Simulation summary

the reaction Mo(PF)F* → MoF* + PF* on Mo(110) by r2SCAN+rVV10//rev-vdW-DF2 (remark: the same calculation in rev-vdW-DF2 missed its lab check) -> activation barrier from the adsorbed reactant 0.94 eV
amorphous InGaZnO4, Ga atom (bonded to 4 O at 1.78 to 1.94 Å), defect-free, quenched sample 1 by r2SCAN with semicore states (remark: such values missed their lab check; a learned potential made the glass) -> quadrupole coupling C_Q of ⁷¹Ga 26.2 MHz